{"formula": "8H-silicon carbide", "case": "Mn replacing Si (site 2 of 4), doped with 3.12% manganese", "xc": "DFT (PBEsol)", "total spin magnetic moment of the cell [μ_B]": 3, "largest atomic spin magnetic moment [μ_B]": 2.560}
{"formula": "ZrTiSiGe", "sg": "Pm", "case": "neutral antisite Zr on the Ti sublattice (7-fold site), periodic cell with 32 atoms", "xc": "DFT (PBEsol)", "remark": "doubtful: the average over energy may be far from the value at the Fermi level itself, and can even change the other way", "density of states N(E) averaged over approximately EF ± 0.4 eV [states/eV per atom]": 0.406}
{"formula": "Ni₄Pt₄Cu", "sg": "I4/mmm", "xc": "EAM (force field)", "C44 [GPa]": 80.05, "ω_max(Γ) of the simulation cell [1/cm]": 250.3, "E_mix (ref. Ni₈Cu and Pt₈Cu, both I4/mmm) [meV/atom]": -135.5, "Poisson's ratio (Voigt–Reuss–Hill average)": 0.376, "aggregate compressional wave velocity VP [km/s]": 4.139, "shear sound speed (polycrystalline) [km/s]": 1.847}
{"formula": "Na₃NbSe₄", "sg": "I4̄3m", "case": "(001) surface plane, slab thickness = 18.4 Å", "xc": "HSE06 hybrid DFT", "ionization potential [eV]": 6.3}
{"formula": "TaW₂Mo", "sg": "Imm2", "case": "(010) surface plane, slab thickness = 4.5 Å", "xc": "MACE-MPA-0 (machine-learned potential)", "surface energy per unit area [J/m2]": 2.9}
{"formula": "PdNiAu₆", "sg": "I4/mmm", "xc": "DFT-LDA", "remark": "doubtful: it includes the strain energy of another functional's geometry", "E_f [eV per atom]": 0.0}
{"formula": "Ta₆TiC₇", "sg": "R3̄m", "xc": "rSCAN", "density of states N(E) averaged over approximately EF ± 0.4 eV [states/eV per atom]": 0.295}
{"formula": "MgY2F8", "sg": "C2/m", "case": "(001) surface, 12.9 Å film", "xc": "HSE06 hybrid DFT", "mean nearest-neighbour distance [Å]": 2.048, "film thickness measured between the outermost atomic centers [Å]": 11.60, "closest atom–atom distance [Å]": 1.880}
{"formula": "LaScGa₂", "sg": "P4/mmm", "xc": "r2SCAN meta-GGA", "E_f [eV per atom]": -0.6}
{"formula": "UWB₄", "sg": "Cmmm", "xc": "r2SCAN meta-GGA", "calculated energy band gap [eV]": 0.0}
{"formula": "UIrGa₅", "sg": "P4/mmm", "case": "Si replacing Ga (12-fold site), site fraction 1/20", "xc": "r2SCAN meta-GGA", "length of lattice vector a [Å]": 4.292, "c [Å]": 6.697, "average of the 12 shortest interatomic distances from the doping site [Å]": 2.962, "ΔV/V (per-atom volumes) [%]": -0.543}
{"formula": "ZnBi2O6", "sg": "P-31m", "case": "(11-20) surface, 10.9 Å film", "xc": "HSE06 hybrid DFT", "electron affinity [eV]": 6.9}
{"formula": "NaZr₂AsTe₂", "sg": "R3̄m", "case": "Hf replacing Zr, site fraction 1/8", "xc": "DFT (PBEsol)", "density of states N(E) averaged over approximately EF ± 0.4 eV [states/eV per atom]": 0.301}
{"formula": "EuI₂ (europium diiodide)", "sg": "Pbca", "xc": "r2SCAN meta-GGA", "magnetic moment per atom [μB per atom]": 2.3}
{"formula": "NbNi₂", "sg": "Cmcm", "case": "(110) surface plane, slab thickness = 7.7 Å", "xc": "DFT (PBEsol)", "mean nearest-neighbour distance [Å]": 2.397, "film thickness measured between the outermost atomic centers [Å]": 6.468, "closest atom–atom distance [Å]": 2.323}
{"formula": "Pt5NiCu6", "sg": "Immm", "case": "(001) surface, 5.7 Å film", "xc": "DFT (PBEsol)", "surface energy per unit area [J/m2]": 2.1}
{"formula": "Al₆C₃N₂", "sg": "R3̄m", "case": "Fe replacing Al (next to 3 C), site fraction 1/24", "xc": "r2SCAN+rVV10", "remark": "doubtful", "substitutional energy [eV]": 2.2}
{"formula": "Y2GaSn2", "sg": "C2/m", "xc": "DFT (PBEsol)", "Debye temperature ΘD from the average sound velocity [K]": 259.5}
{"formula": "NiCuAl₃", "sg": "R3m", "case": "(112̄0) surface plane, slab thickness = 8.3 Å", "xc": "r2SCAN+rVV10", "surface energy per unit area [J/m2]": 1.6}
{"formula": "Ta₃WMo", "sg": "C2/m", "case": "(001) surface plane, slab thickness = 11.1 Å", "xc": "BEEF-vdW", "calculated energy band gap [eV]": 0.0}
{"formula": "PtGaGe", "sg": "F4̄3m", "case": "(110) surface plane, slab thickness = 6.3 Å", "xc": "MACE-MPA-0 (machine-learned potential)", "surface energy per unit area [J/m2]": 0.8}
{"formula": "Sb₂SSeI₂", "sg": "Pm", "case": "two-dimensional crystal, N = 2 layers", "xc": "TASK", "effective mass of electrons [m_0]": 0.39}
{"formula": "Nb₆FeSn", "sg": "Pm3̄", "case": "Co replacing Fe, site fraction 1/4", "xc": "DFT (PBEsol)", "remark": "doubtful", "total spin magnetic moment of the cell [μ_B]": 2.677}
{"formula": "TaAl6", "sg": "I4/mmm", "case": "(101) surface, 8.4 Å film", "xc": "DFT-LDA", "workfunction [eV]": 4.1}